DFT results

formula & symmetry & functional & calculated E_gap [eV] \\
\hline
Rb2MnF6 & Fm-3m & DFT-HSE06 & 5.7 \\
CuHgSeBr & Pmma & DFT-HSE06 & 1.8 \\
BaCaPt2As2 & P-3m1 & DFT-r2SCAN & 0.0 \\
Rh2PdSn & I4/mmm & DFT-HSE06 & 0.0 \\